| Compound | Case | Method | Remark | Electric quadrupole coupling constant C_Q of the O-17 nucleus [MHz] |
|---|---|---|---|---|
| amorphous InGaZnO4 (cooled at 3 K/ps) | O atom (bonded to 2 In and 1 Zn; 3.55 Å from the defect) at an O vacancy (charge +2; the missing O was bonded to 2 Ga and 2 Zn; nearest metals Ga at 2.1 Å, Zn at 2.2 Å, Zn at 2.3 Å, Ga at 2.3 Å and In at 3.4 Å) | HSE06 on r²SCAN geometries | such values missed their lab check; a learned potential made the glass | 5.69 |